First-principles data

## 3C-silicon carbide, N_i, 3C polytype, charge +2, spin 1/2, about C2v symmetry, nucleus: C with 4 Si at 1.84 to 1.90 Å, 3.66 Å from the atom with the most spin, mean of 4 alike
HSE results
isotropic ¹³C hyperfine coupling constant: 6.92 MHz
b(¹³C) (where A∥ = a + 2b): 2.66 MHz
∫(ρ↑ − ρ↓) dV over the atom's Voronoi cell: 0.022 electrons
l = 0 projected spin population in the atom's PAW sphere: 0.001 electrons
p-orbital spin population in the atom's PAW sphere: 0.012 electrons